First-principles data

Compound, Space group, measured, Method, Result
Sr8Bi5As, I-4, -, hybrid DFT (HSE06), calculated band gap 0.00 eV
trigonal GaNaPH, "P3m1, #156", -, DFT (r2SCAN), elastic constant (C11) 125 GPa; elastic constant (C12) 32.3 GPa; elastic constant (C13) 16.1 GPa; elastic constant (C33) 42.3 GPa; elastic constant (C44) 21.0 GPa; elastic constant (C14) -6.4 GPa
tetragonal CoNdGe3, "I4mm, #107", -, DFT (r2SCAN), absorption of a small sphere in water (400 to 700 nm) 12 μm²/μm³; absorption of a small sphere in water (700 to 1350 nm) 3.4 μm²/μm³
monoclinic Rb2U2O7 (rubidium diuranate), "P21/c, #14", -, DFT (r2SCAN), "electrons per atom (filled shells, Rb 4p) 6.0; band centre from the valence band top (filled shells, Rb 4p) -9.16 eV; electrons per atom (filled shells, U 6d) 1.7; band centre from the valence band top (filled shells, U 6d) -3.32 eV; electrons per atom (filled shells, U 5f) 2.5; band centre from the valence band top (filled shells, U 5f) -1.96 eV"
NaTaOCl4, C2, -, r2SCAN+rVV10, "electrons per atom (filled shells, Ta 5d) 2.6; band centre from the valence band top (filled shells, Ta 5d) -3.05 eV; electrons per atom (filled shells, O 2p) 4.8; band centre from the valence band top (filled shells, O 2p) -2.51 eV; electrons per atom (filled shells, Cl 3p) 5.4; band centre from the valence band top (filled shells, Cl 3p) -1.41 eV"
orthorhombic Mo2HoKO8, "Pbcn, #60", -, DFT (r2SCAN), nearest neighbours (Mo–O) 1.72 Å; nearest neighbours (Ho–O) 2.27 Å; nearest neighbours (K–O) 2.71 Å
monoclinic Sr2GeO4 (strontium orthogermanate), "P21/c, #14", -, r2SCAN + spin-orbit coupling, valence spin splitting 0.00 meV; valence spin splitting coefficient α 0.00 eV Å; conduction spin splitting 0.00 meV; conduction spin splitting coefficient α 0.00 eV Å
tetragonal SnPt2La2, "P4/mbm, #127", -, DFT (r2SCAN), states at the Fermi level 0.45 per eV per atom
tetragonal AlNi6Mn, "P4/mmm, #123", -, DFT (r2SCAN), plasma frequency 5.18 eV; rms Fermi velocity 4.83 ×10⁵ m/s; resistivity times mean free path 10.1 ×10⁻¹⁶ Ω m²; lowest plasma frequency 5.12 eV; highest plasma frequency 5.21 eV; resistivity times mean free path along best axis 10.0 ×10⁻¹⁶ Ω m²
orthorhombic AlNaCs2As2, "Ibam, #72", -, r2SCAN+rVV10, hole mass (along c) 1.2 m_e; hole mass (along a) 1.8 m_e; hole mass (along b) 19 m_e
monoclinic Sn2AlAu5, "C2/m, #12", -, DFT (r2SCAN), "electrons per atom (filled shells, Au 5d) 9.7; band centre from the Fermi level (filled shells, Au 5d) -4.90 eV; electrons per atom (filled shells, Al 3p) 2.2; band centre from the Fermi level (filled shells, Al 3p) -4.29 eV; electrons per atom (filled shells, Sn 5s) 1.8; band centre from the Fermi level (filled shells, Sn 5s) -6.90 eV"
triclinic K2Mg[B6O7(OH)6]2·4H2O, "P-1, #2", -, r2SCAN + spin-orbit coupling, r2SCAN gap with the coupling 6.26 eV
monoclinic Ag2P2O7, "C2/m, #12", -, DFT (r2SCAN), hole mass (along b) 0.77 m_e; hole mass (at 18° from [101]) 2.8 m_e; hole mass (at 8° from [10−1]) 8.2 m_e
ScMoAl, Imma, -, DFT (r2SCAN), plasma frequency 4.15 eV; rms Fermi velocity 4.16 ×10⁵ m/s; resistivity times mean free path 12.7 ×10⁻¹⁶ Ω m²; lowest plasma frequency 3.65 eV; highest plasma frequency 4.96 eV; resistivity times mean free path along best axis 9.88 ×10⁻¹⁶ Ω m²
monoclinic YCrO3 (yttrium orthochromite), "C2/c, #15", "YCrO3 (Pnma): ordered moment 2.96 μB (for Cr, 4.2 K)", hybrid DFT (HSE06), sizes of the largest moments within atomic spheres (Cr) 2.38 μB
rhombohedral MnTl3NaCl6, "R-3c, #167", -, r2SCAN+U+rVV10, volume 26.8 Å³/atom
orthorhombic BiZn2O6P, "Pnma, #62", -, DFT (r2SCAN), gap slope with pressure 2.7 meV/GPa; calculated gap slope with log volume -0.29 eV; calculated least direct gap slope with log volume -0.45 eV; hydrostatic bulk modulus 108 GPa
monoclinic Ba3OSe2, "C2/c, #15", -, r2SCAN+rVV10 shifted to the HSE06 gap, refractive index at long wavelengths 2.11; electronic permittivity 4.46; refractive index at 589 nm 2.21; birefringence at long wavelengths 0.024; birefringence at 589 nm 0.031; Abbe number 15
CeCu2Ge2, I4/mmm, -, DFT (r2SCAN), colour CIELAB (L*) 76; colour CIELAB (a*) 1; colour CIELAB (b*) 2; colour CIELAB (C*) 2
monoclinic Zr3CSe3, "P21/m, #11", -, DFT (r2SCAN), states at the Fermi level per eV per atom of its element (Zr 4d) 0.44; states at the Fermi level per eV per atom of its element (C 2p) 0.041; states at the Fermi level per eV per atom of its element (Se 4p) 0.086
HfRhIrPt, Pmmm, -, DFT (r2SCAN), "electrons per atom (filled shells, Hf 5d) 3.0; band centre from the Fermi level (filled shells, Hf 5d) -3.36 eV; electrons per atom (filled shells, Rh 4d) 8.2; band centre from the Fermi level (filled shells, Rh 4d) -2.75 eV; electrons per atom (filled shells, Ir 5d) 7.9; band centre from the Fermi level (filled shells, Ir 5d) -2.92 eV"
monoclinic ZnY3Te, "C2/m, #12", -, r2SCAN+rVV10, states at Fermi level with spin-orbit coupling 0.54 per eV per atom
monoclinic CoLi2Cl4, "P2/m, #10", -, r2SCAN+U, elastic constant (C46) -2.9 GPa
Sr2AgIn3Ga4, P-4m2, -, DFT (r2SCAN), nearest neighbours (In–Ga) 2.67 Å; nearest neighbours (Ag–Ga) 2.74 Å; nearest neighbours (Sr–Ga) 3.48 Å
cubic InAgAu2, "Fm-3m, #225", -, DFT (r2SCAN), interband ε2 (3 eV) 5.5; interband ε2 (5 eV) 4.4
CaPtGe, Pnma, -, DFT (r2SCAN), bulk modulus 100 GPa
cubic Rh7Sc4Sb6, "Im-3m, #229", -, DFT (r2SCAN), interband ε2 (0.5 eV) 21; interband ε2 (0.75 eV) 38; interband ε2 (1 eV) 23; interband ε2 (1.25 eV) 23; interband ε2 (1.5 eV) 28; interband ε2 (2 eV) 18
La2Cu2O5, P42/m, -, r2SCAN shifted to the HSE06 gap, refractive index at long wavelengths 2.18; electronic permittivity 4.76; refractive index at 589 nm 2.29; birefringence at long wavelengths 0.205; birefringence at 589 nm 0.288; Abbe number 12
tetragonal Fe5W, "P4/mmm, #123", -, DFT (r2SCAN), permittivity at 633 nm (ε1) -1.2; permittivity at 633 nm (ε2) 23
monoclinic C9H7BrN2O4, "P21, #4", -, hybrid DFT (HSE06), calculated least direct gap 3.16 eV; calculated band gap with spin-orbit coupling 3.14 eV
monoclinic Ag2SrTeO6, "P21/c, #14", -, DFT (r2SCAN), "electrons per atom (filled shells, Ag 4d) 9.5; band centre from the valence band top (filled shells, Ag 4d) -3.01 eV; electrons per atom (filled shells, Te 5s) 0.7; band centre from the valence band top (filled shells, Te 5s) -9.62 eV; electrons per atom (filled shells, Te 5p) 1.2; band centre from the valence band top (filled shells, Te 5p) -5.72 eV"
BiHfSe, C2/m, -, r2SCAN+rVV10, unscreened plasma energy of free electrons 3.76 eV; least unscreened plasma energy over polarisations 1.89 eV; lowest plasmon 18.18 eV; plasmonic quality −ε1/ε2 at 633 nm 0.07; sunlight absorbed by an opaque piece 47 %; daylight through a 10 nm film 34 %